compound  space group  system  method  remark  result
amorphous In-Ga oxide (In:Ga = 2:1)  -  O atom (of a hydroxyl; neighbours Ga at 2.02 Å (which has 5 O), In at 2.14 Å (4 O), In at 2.48 Å (6 O); H at 0.977 Å; 0.98 Å from the defect) at interstitial H (charge -1; as a hydroxyl; nearest metals Ga at 2.5 Å, In at 2.5 Å, In at 2.9 Å, In at 2.9 Å and Ga at 2.9 Å)  HSE06 on r²SCAN geometries  such values missed their lab check; a learned potential made the glass; metals trap two of the electrons, and in HSE06 such forms are almost never as stable as charge +1; includes a lasting rearrangement of the glass  electric quadrupole coupling constant C_Q of the O-17 nucleus -5.98 MHz; quadrupolar asymmetry parameter η$_Q$ 0.55
the reaction Cu(hfac)* → Cu* + hfac* on Al/Cu-terminated η2-CuAl(001) (axes b < c < a)  -  hfac: hexafluoroacetylacetonate  rev-vdW-DF2  -  transition-state Cu–O bond length for the bond being broken 3.54 Å; modulus of the imaginary harmonic frequency of the transition structure on a rigid slab 47 cm⁻¹; net Bader charge of the adsorbate at the transition state -2.72 e; ΔZPE‡ (forward) -0.02 eV
amorphous As2Se3  -  reaction As-Se + H2 → As-H + H-Se of one molecule with one As-Se bond, at one 2.52 Å bond picked for a low product, with the attacked As bonded to 3 Se, and the leaving Se to 2 As at an angle of 87° to the bond  r²SCAN+rVV10  this method missed its lab check on reaction energies; a learned potential made the glass  Δ$_r$G at 25 °C and gas partial pressures of 1 bar each 0.56 eV; Δ$_r$G at 400 °C and gas partial pressures of 1 bar each 1.02 eV; Δ$_r$G at 900 °C and gas partial pressures of 1 bar each 1.63 eV
β-Si3N4  P63/m  Si on N's site next to interstitial H, on the N site with 3 Si neighbours at a mean 1.74 Å, net spin 0 μB at charge +2 and 1 μB at charge +1, in a metastable form at charge +2  DD-r²SCAN + one-dimensional multiphonon theory with HSE06 coupling  one charge is never the lowest (negative U); the pair isn't bound at some charges; such values missed their lab check badly, and real capture can be far faster  hole trapping cross-section at 300 K, direct multiphonon mechanism, trap charge +1 before capture 6.1e-19 cm²
rhombohedral ZnInGaO$_4$ (indium gallium zinc oxide)  #160  Cr dopant on an In site (Cr$_{\mathrm{In}}$), ordered structure, neutral charge state, 3 unpaired electrons, defect concentration 1×10²⁰ cm⁻³  PBEsol (partly with r²SCAN force constants) + T-matrix and Boltzmann transport  the same calculation in r2SCAN missed its lab check; leaves out scattering by the defect's spin or reorientation; the real, disordered material conducts heat much less well  average phonon-defect scattering rate at 0.5 THz due to force-constant changes only 0.0029 ns⁻¹; average phonon-defect scattering rate at 1 THz due to force-constant changes only 0.046 ns⁻¹; average phonon-defect scattering rate at 1.5 THz due to force-constant changes only 0.26 ns⁻¹; average phonon-defect scattering rate at 3 THz due to force-constant changes only 14 ns⁻¹
α-alumina  #167  Ge dopant on an Al site paired with a Si dopant on an Al site (Ge$_{\mathrm{Al}}$–Si$_{\mathrm{Al}}$), charge -1, spin 1/2, about C3 symmetry, nucleus: Si with 6 O at 1.77 to 1.87 Å, part of the defect, 3.29 Å from the atom with the most spin  PBEsol on HSE06 geometries  this charge is never the stable one; the isotropic part lacks core polarization  isotropic hyperfine interaction with the ²⁹Si nucleus 2.02 MHz; silicon-29 dipolar hyperfine coupling constant (A∥ − A$_{iso}$)/2 -0.48 MHz
bare monoclinic HfO2(-111)  -  band of the antisymmetric N-C stretch of CH3 bonded to N (mixed with the rock of CH3 bonded to N; one mode per cell) at the reacting site after the step SiMe3(NMe2) → SiMe3* + NMe2*, 1.3 nm² cell  rev-vdW-DF2  the product may have lower forms  average interatomic distance in the bonds that stretch 1.479 Å
a single Cr adatom on bare InAs(110)  -  -  rev-vdW-DF2  the same calculation in r2SCAN+rVV10 missed its lab check on barriers; the adatom is metastable, as it's lower once it enters or rearranges the surface; it may sink or react before it hops; it lies within the top layers, so is no ordinary adatom; the saddle lies beneath the surface  activation energy for surface diffusion by hopping, second-lowest-barrier direction 0.436 eV
Sn_2 cluster on the bare CoSi$_2$(111) surface, Si-Co-Si trilayer termination  -  lowest total energy among the structures sampled, no cluster-surface reaction  RPBE  the same calculation in r2SCAN+rVV10 missed its lab check  cluster binding energy per atom vs. separated adatoms on the surface (positive = bound) -0.65 eV; adatom detachment energy (one atom, final state an isolated adatom) -1.30 eV; average binding energy per atom of the supported cluster, free-atom reference (positive = bound) 3.21 eV
O migration toward the Co/Si-terminated (100) face of CoSi from just beneath it  -  O coverage 10.3 atoms/nm² (8 per cell), most weakly bound atom moving from its most stable subsurface site (depth ≤ 2.15 Å) to its most stable surface site, the rest staying adsorbed  BEEF-vdW on rescaled rev-vdW-DF2 geometries  not checked against measurements; the highest saddle may be that of a move along the surface; the saddle leads to a state with another adatom moved  energy barrier for the entire pathway, neglecting zero-point vibrational energy 0.27 eV
wurtzite gallium nitride  #186  Cd dopant on a Ga site paired with a missing N atom (Cd$_{\mathrm{Ga}}$–v$_{\mathrm{N}}$), most favourable atomic arrangement for each defect charge  r²SCAN  not checked against measurements  trace of the relaxation volume tensor for q = +2, E$_F$ at the VBM 14.9 Å^3; relaxation volume (charge state +2, electron reservoir at the CBM) 26.3 Å^3; formation energy shift per percent of tensile biaxial (001) strain, q = +2, at E$_F$ = E$_V$ -325 meV/%; minimum ∂E$_{form}$/∂ε over orientations, uniaxial tension along [100] with lateral relaxation, charge state +2, Fermi level at E$_v$ -142 meV/%; max ∂E$_{form}$/∂ε for [100] uniaxial stress, tension positive, maximum taken over orientations, charge state q = +2, ε$_F$ = VBM -93 meV/%
gaseous WHEt5  -  name: pentaethylhydridotungsten  binary-encounter-Bethe (BEB) theory on Hartree-Fock orbitals with an ωB97M-V threshold  not checked against measurements  peak value of the total electron ionisation cross-section Q$_{ion}$ 33.9 Å²; peak position of the electron-impact ionization cross section 72 eV
(01-12) surface of GaF$_3$ with one extra GaF$_3$ unit  -  ligand transfer F* + Hhfac → hfac* + HF, which hands hfac to the added Ga atom (originally bonded to 6 F), surface unit cell of 2.01 nm²  HSE06-D3(BJ)//r²SCAN+rVV10  not checked against measurements; a surface atom is also pulled from its site  reaction energy ΔE = E(separated products) − E(separated reactants) -0.30 eV; reaction energy before product desorption, relative to the separated reactants -0.76 eV; desorption energy of the gaseous reaction product 0.45 eV
amorphous In-Ga-O with In:Ga = 1:2  -  O atom (bonded to 1 In and 2 Ga; 2.85 Å from the defect) at interstitial H (charge +1; as a hydroxyl; nearest metals Ga at 2.5 Å, Ga at 2.6 Å, Ga at 2.8 Å, Ga at 2.9 Å and In at 3.1 Å)  HSE06 on r²SCAN geometries  such values missed their lab check; a learned potential made the glass; includes a lasting rearrangement of the glass  electric quadrupole coupling constant C_Q of the O-17 nucleus 3.52 MHz
SiH$_2$CH$_3$ on Si-terminated tetragonal MoSi$_2$(112) with 9.7 CO nm⁻² preadsorbed  -  1.24 nm² surface supercell  rev-vdW-DF2  the surface itself rearranges; an adsorbed state may be short-lived; the layer has a lower arrangement that the search missed; may include a further rebuilding of the surface  net Bader charge of the adsorbate 0.28 e; work-function difference between the surface with and without the adsorbate -0.77 eV; maximum harmonic vibrational wavenumber of the adsorbate 3072 cm⁻¹
the reaction H2O2* → OOH* + H* on Co(0001)  -  -  optB88-vdW//rev-vdW-DF2  the same calculation in rev-vdW-DF2 missed its lab check; only an estimate, as no saddle converged; a reactant or product has no intact minimum; further bonds break past the saddle  activation energy (E$_a$) relative to the adsorbed reactant state 0.76 eV; E$_a$,app (from the gas-phase reactant) 0.16 eV